DFT results

glassy InGaZnO4, O atom (bonded to 1 Ga and 3 Zn; 2.94 Å from the defect) at an O vacancy holding two H (charge 0; as two H on metals; the missing O was bonded to 2 In, 1 Ga and 1 Zn; nearest metals In at 2.1 Å, Zn at 2.2 Å, Ga at 2.3 Å, In at 2.6 Å and Zn at 3.0 Å); LAK on r²SCAN geometries (remark: such values missed their lab check; a learned potential made the glass); nuclear quadrupole coupling constant C_Q of ¹⁷O 4.30 MHz